LC-ωPBE-D3(BJ)/SMD//B3LYP-D4 gives the aqueous cleavage of the Si-Si bond of Si(SiH3)(PH2)(OH)-SiH3 (a cluster model of silicon with phosphorus) by water (3 further explicit waters, in pure water, associative path) (remark: this method missed its lab check) a reactant-complex free energy at 25 °C, referenced to the free reactants of 13.8 kJ/mol, a free energy of the adduct intermediate relative to the isolated reactants at 25 °C of 100.3 kJ/mol, a ΔG(25 °C) for separated reactants → TS2 (2 H transfers accompanying Si–Si cleavage) of 121.5 kJ/mol and a free energy of the product complex with respect to the isolated reactants at 25 °C of -68.4 kJ/mol.
PBE0-D3(BJ)/SMD//B3LYP-D4 gives the aqueous cleavage of the Si-N bond of Si(NHSiH3)2(OH)-NHSiH3 (a cluster model of silicon nitride) by HF2⁻ (3 further explicit waters, etchant at 1 mol/L, associative path) (remark: this method missed its lab check) a reactant-complex free energy at 25 °C, referenced to the free reactants of 18.7 kJ/mol, a free energy of the Si–F bond-forming transition state TS1 relative to the isolated reactants at 25 °C of 59.3 kJ/mol, a free-energy difference at 25 °C (first intermediate, an adduct, minus separated reactants) of 33.2 kJ/mol, a Gibbs free energy of TS2 (2 H transfers) relative to the separated reactants at 25 °C of 46.5 kJ/mol, a relative free energy at 25 °C of the adduct formed as the second intermediate, with the sum of the isolated reactants set to zero of 6.4 kJ/mol and a ΔG(separated reactants → Si-N cleavage TS3) at 25 °C of 15.5 kJ/mol.